Q: What does DFT (r2SCAN) give for a (001)-oriented surface of orthorhombic Ba2P2O7 (dibarium diphosphate) in Pnma, orthorhombic (Ba termination above 2 O, from the bulk band edges)?
A: The valence band maximum below the vacuum level is 5.71 eV.

Q: What does hybrid DFT (HSE06) give for triclinic C6H4AgN5(122) surface in P-1, triclinic (AgCN5H3 termination above C5H, from the bulk band edges)?
A: The valence band maximum below the vacuum level is 6.60 eV.

Q: What does hybrid DFT (HSE06) give for cubic Ag3TaTe4(111) surface in P-43m, cubic (3 Ag termination above 4 Te, from the bulk band edges)?
A: The valence band maximum below the vacuum level is 6.27 eV.

Q: What does DFT (r2SCAN) give for the (100) surface of FeCr2Se4 in C2/m (ending in half a plane of Fe over Se, from the bulk band edges)?
A: The valence band maximum below the vacuum level is 4.47 eV.

Task: estimate the r2SCAN+rVV10 result for hexagonal Ba3BiN(11-20) surface in P6_3/mmc, hexagonal (Ba termination above BaBiN, from the bulk band edges).
Answer: valence band maximum below the vacuum level 2.24 eV

Task: estimate the DFT (r2SCAN) result for triclinic CuO7Rb4Si2(01-1) surface in P-1, triclinic (O termination above Rb, from the bulk band edges).
Answer: valence band maximum below the vacuum level 3.86 eV

Task: estimate the r2SCAN+U result for monoclinic Co3O6Y(010) surface in C2/m, monoclinic (CoO2 termination above YCoO2, from the bulk band edges).
Answer: valence band maximum below the vacuum level 6.58 eV

Task: estimate the hybrid DFT (HSE06) result for tetragonal Hf2N2O(100) surface in I4/mmm, tetragonal (Hf2N2O termination above Hf2N2O, from the bulk band edges).
Answer: valence band maximum below the vacuum level 5.45 eV

Q: What does DFT (r2SCAN) give for monoclinic AsGe2P3Zn2(11-1) surface in C2, monoclinic (ZnGeAsP termination above ZnGeP2, from the bulk band edges)?
A: The valence band maximum below the vacuum level is 5.24 eV.

Task: estimate the hybrid DFT (HSE06) result for tetragonal Ba2OTe(001) surface in P4/nmm, tetragonal (Ba termination above Te, from the bulk band edges).
Answer: valence band maximum below the vacuum level 4.43 eV

Q: What does DFT (r2SCAN) give for orthorhombic Cd2MgO3(110) surface in Cmc2_1, orthorhombic (MgCdO termination above O, from the bulk band edges)?
A: The valence band maximum below the vacuum level is 5.91 eV.

Task: estimate the hybrid DFT (HSE06) result for huntite-type yttrium gallium borate(11-23) surface in R32, rhombohedral (O (out of BO) termination above a half-occupied layer of B, Y, a half-occupied layer of O, O, O, a half-occupied layer of Ga, BO, 2 O, a half-occupied layer of O and Ga, from the bulk band edges).
Answer: valence band maximum below the vacuum level 8.27 eV